DFT results

At the r²SCAN level, cubic Ir2TaLi (space group Fm-3m) shows an orbital-resolved DOS at EF for Ta 5d (eV⁻¹ per Ta atom) of 0.027 and an orbital-resolved DOS at EF for Ir 5d (eV⁻¹ per Ir atom) of 0.073.
According to r²SCAN, orthorhombic GaScSi (space group Cmcm) has an orbital-resolved DOS at EF for Sc 3d (eV⁻¹ per Sc atom) of 0.76, an orbital-resolved DOS at EF for Ga 4s (eV⁻¹ per Ga atom) of 0.045, an orbital-resolved DOS at EF for Ga 4p (eV⁻¹ per Ga atom) of 0.40 and an orbital-resolved DOS at EF for Si 3p (eV⁻¹ per Si atom) of 0.17.
At the r²SCAN level, orthorhombic PtPdLaCa (space group Amm2) shows an orbital-resolved DOS at EF for Ca 3d (eV⁻¹ per Ca atom) of 0.31, an orbital-resolved DOS at EF for La 5d (eV⁻¹ per La atom) of 0.88, an orbital-resolved DOS at EF for La 4f (eV⁻¹ per La atom) of 0.079, an orbital-resolved DOS at EF for Pd 4d (eV⁻¹ per Pd atom) of 0.091 and an orbital-resolved DOS at EF for Pt 5d (eV⁻¹ per Pt atom) of 0.13.
According to r²SCAN, Ba2Pt3In5 (space group Ibam) has an orbital-resolved DOS at EF for Ba 5d (eV⁻¹ per Ba atom) of 0.56, an orbital-resolved DOS at EF for Pt 5d (eV⁻¹ per Pt atom) of 0.26, an orbital-resolved DOS at EF for In 5s (eV⁻¹ per In atom) of 0.059 and an orbital-resolved DOS at EF for In 5p (eV⁻¹ per In atom) of 0.51.